DFT results

| Crystal | Space group | experiment | Functional | Remark | Result |
|---|---|---|---|---|---|
| α-ThSi2-type lanthanum digermanide | - | band gap = 0 eV (ThSi2 type (tI12), a metal, no gap) | r2SCAN+rVV10 | - | computed E_gap 0.00 eV |
| Cs₂MgH₄ | No. 139 | - | AM05 | - | average high-frequency dielectric constant 3.727; n_∞ (orientational average) 1.930; birefringence (n_e − n_o) -0.074 |
| PbAl2S4 | I422 | - | PBEsol+SOC | - | atomic volume 22.4 Å³/atom |
| MgMn₃SeSTe₂ | No. 6 | - | HSE06 | not the ground state | computed E_gap 1.61 eV |
| NaAlPoTe | No. 46 | - | r²SCAN | - | average distance from Te to its 2 nearest neighbors 2.654 angstrom |
| ordered MoS₀.₅Se₀.₅Te | No. 6 | - | HSE06 | - | computed E_gap 0.00 eV |
| Ga2Al2N3As | Pmm2 | - | HSE06 | - | E_form -0.63 eV/atom |
| KGeO₆I | No. 149 | - | optB88-vdW | - | effective mass of electrons 0.65 m₀ |
| LiSrRhF₆ | No. 149 | - | PET-MAD-S 1.6 (machine-learned potential) | - | bulk modulus K 60 GPa |
| Ta₃CuZn₂ | No. 123 | - | HSE06 | - | computed E_gap 0.00 eV |
| ordered Mg₂Ge₀.₅Sn₀.₅ | No. 166 | - | r²SCAN | - | computed smallest valence-to-conduction band gap at the same k-point 0.676 eV |
| TlLiZn3O4 | Cm | - | MN15-L | - | computed smallest valence-to-conduction band gap at the same k-point 2.143 eV |